First-principles data

With the study of doping limits (r²SCAN+rVV10, against HSE06's band edges), we obtain for NiSb23O33(OH)3·H2O (space group P1) a p-type doping limit relative to the valence band maximum of 1.15 eV and an n-type dopability limit below the conduction-band minimum (CBM) of 0.99 eV.
Calculations on LiMg2InTe4 (space group I-42m) with the study of doping limits (r²SCAN+rVV10, against HSE06's band edges) yield a p-type doping limit relative to the valence band maximum of 0.88 eV, an n-type dopability limit below the conduction-band minimum (CBM) of 0.82 eV and a doping limit (lesser of n-type and p-type) of 0.82 eV.
Calculations on K2NiF4-type strontium orthotitanate with the study of doping limits (r²SCAN+rVV10, against HSE06's band edges) yield a p-type doping limit relative to the valence band maximum of 0.81 eV and an n-type dopability limit below the conduction-band minimum (CBM) of -1.53 eV.
With the study of doping limits (r²SCAN, against HSE06's band edges), we obtain for Zn4PSe2I (space group I-42m) a p-type doping limit relative to the valence band maximum of 0.81 eV, an n-type dopability limit below the conduction-band minimum (CBM) of 0.94 eV and a doping limit (lesser of n-type and p-type) of 0.81 eV.
With the study of doping limits (r²SCAN, against HSE06's band edges), we obtain for Al2Zn3MgAgLiO8 (space group P1, no. 1) a p-type doping limit relative to the valence band maximum of 1.19 eV, an n-type dopability limit below the conduction-band minimum (CBM) of 1.28 eV and a doping limit (lesser of n-type and p-type) of 1.19 eV.
Calculations on cinnabar-type mercury selenide with the study of doping limits (r²SCAN+rVV10, against HSE06's band edges) yield a p-type doping limit relative to the valence band maximum of -0.17 eV and an n-type dopability limit below the conduction-band minimum (CBM) of -0.07 eV.
Calculations on Ga5Li6N7 (space group R3m, no. 160) with the study of doping limits (r²SCAN, against HSE06's band edges) yield a p-type doping limit relative to the valence band maximum of 0.80 eV, an n-type dopability limit below the conduction-band minimum (CBM) of 0.45 eV and a doping limit (lesser of n-type and p-type) of 0.45 eV.
With the study of doping limits (r²SCAN, against HSE06's band edges), we obtain for CuBeP (space group P4/nmm) a p-type doping limit relative to the valence band maximum of -0.44 eV and an n-type dopability limit below the conduction-band minimum (CBM) of 1.23 eV.
Calculations on GaSiTe (space group R-3m, no. 166) with the study of doping limits (r²SCAN+rVV10, against HSE06's band edges) yield a p-type doping limit relative to the valence band maximum of -0.80 eV and an n-type dopability limit below the conduction-band minimum (CBM) of 0.19 eV.
With the study of doping limits (r²SCAN, against HSE06's band edges), we obtain for Cu3AsS4 (space group Pmn21) a p-type doping limit relative to the valence band maximum of -1.12 eV and an n-type dopability limit below the conduction-band minimum (CBM) of 0.36 eV.
Calculations on Cu2SiO3 (space group Cmc21, no. 36) with the study of doping limits (r²SCAN, against HSE06's band edges) yield a p-type doping limit relative to the valence band maximum of -0.38 eV and an n-type dopability limit below the conduction-band minimum (CBM) of 1.59 eV.
Calculations on Y4O5Se (space group P-3m1, no. 164) with the study of doping limits (r²SCAN, against HSE06's band edges) yield a p-type doping limit relative to the valence band maximum of -0.34 eV and an n-type dopability limit below the conduction-band minimum (CBM) of -0.48 eV.